First-principles data

| Crystal | Symmetry | Case | Method | Lowest optical-branch frequency at the BZ center (negative for an imaginary mode) [cm^-1] |
|---|---|---|---|---|
| zinc selenide | P4/nmm, #129 | under biaxial strain of +3% in the (001) plane | PET-MAD-S 1.6+D3(BJ) (machine-learned potential) | 74.09 |
| InFeNAs | P3m1, #156 | - | r²SCAN | 27.78 |